Calculated properties

[DFT (PBEsol)] Ce-doped polar orthorhombic HfO₂ (Pca2₁) with Ce on 6.25% of cation sites, Hf₃₀Ce₂O₆₄ SQS supercell, one configuration, matched to the polar phase's (001) plane at +1% biaxial strain, own lowest-energy orientation (remark: not checked against measurements): energy relative to the polar orthorhombic Pca2_1 film = -4.5 meV per formula unit
[r²SCAN+rVV10 + harmonic transition-state theory on rescaled rev-vdW-DF2 geometries and vibrations] inward diffusion of B at the C49-TiSi₂(021) surface terminated by Si, axes a < c < b, 1.2 B atoms/nm², from its most stable site on the surface to that up to 2.37 Å deep (remark: not checked against measurements; the real surface would probably be partly covered by its own adatoms; the saddle leads to a state with a displaced host atom): log₁₀(k/s⁻¹) at 200 °C = -3.5, log₁₀(k/s⁻¹) at 300 °C = -0.6, log₁₀(k/s⁻¹) at 400 °C = 1.5
[PBEsol ΔSCF on HSE06 geometries] SiO2 on 4H-SiC(1-100), Si atom (bonded to 4 O at 1.61 to 1.66 Å; 3.1 Å from the defect's centre; 2.0 Å into the amorphous SiO2 from the interface) at a Si dangling bond (backed by three C) (charge -1; 0.2 Å into the 4H-SiC from the interface) in a stack (remark: atoms' shifts narrowly missed their lab check; one small model of the interface; the frozen core made Si's shifts 12% too large in test molecules; includes this model's interface dipole): shift in the silicon 2p core-electron binding energy from its mean inside the pristine 4H-SiC = 1.09 eV, silicon 2p chemical shift excluding final-state screening, referred to the average photoemission line inside the defect-free SiC (4H polytype) = 0.22 eV, core-hole relaxation contribution to the Si 2p chemical shift vs. the defect-free 4H-SiC interior average = 0.87 eV
[r²SCAN+rVV10] vitreous Hf₂Si₂O₅N₂, reaction Hf-O + HCl → Hf-Cl + H-O of one molecule with one Hf-O bond, at one 2.22 Å bond picked as typical, with the attacked Hf bonded to 4 O and 2 N, and the leaving O to 1 Si and 2 Hf at angles of 93° and 135° to the bond, before the molecule comes (remark: a learned potential made the glass): Bader atomic charge Q of the attacked hafnium centre = 2.60 e, Bader charge of the leaving oxygen = -1.51 e
[a mean-field microkinetic model on r²SCAN+rVV10//rev-vdW-DF2 (worse than guessing on published processes)] thermal (plasma-free) ALD of Ir on Ir(111), Ir(CH₂CHCH₂)(CO)₃ + N₂O chemistry, doses: 10 Pa for 2 s then 100 Pa for 10 s, with 5 s purges (remark: this model missed its lab check; the model has no sink for the precursor's carbon, so any that stays limits growth; self-limited growth; growth that counts as self-limited may still rise with the dose): net Ir loading per cycle at T = 300 °C = 11 atoms/nm²
[r²SCAN+rVV10 on rev-vdW-DF2 geometries] clean GaN(10-10), ordered monolayer of the thiol C11H22S (R-SH → RS* + H*, R = undec-10-enyl, H* on a surface anion), 2.43 molecules per square nanometre, with 2 in the computational cell (remark: not checked against measurements): energy of reaction per attached molecule starting from the unfunctionalised substrate and the gas (negative if downhill) = -3.67 eV
[HSE06 hybrid DFT] monoclinic ZrO₂, Ni_Zr, charge 0, spin 1, about C1 symmetry, nucleus: Ni with 6 O at 1.86 to 2.18 Å, part of the defect and with the most spin (remark: transition-metal guests' couplings missed their lab check; a lower, rearranged state exists; much of the isotropic part may be the PAW potential's error; the orbital term is left out, and may be large): ⁶¹Ni isotropic hyperfine coupling constant a_iso = 20.1 MHz
[ωB97X-D3(BJ)] RuOF₄ + Al(CH₃)₂Cl → RuOClF₃ + Al(CH₃)₂F ligand-exchange transition state in the gas phase, step 1 of 2 along the singlet reaction coordinate: length of the Ru–F bond that is cleaved in the reaction = 1.89 Å, Mayer bond order for the ruthenium–fluorine bond that undergoes cleavage in the reaction = 0.60, length of the Al–Cl bond that is cleaved in the reaction = 2.14 Å, Mayer bond order for the aluminum–chlorine bond that undergoes cleavage in the reaction = 1.06, ruthenium–chlorine distance for the bond that the reaction forms = 4.13 Å, bond order (Mayer) of the Ru–Cl bond formed on going from reactants to products = 0.02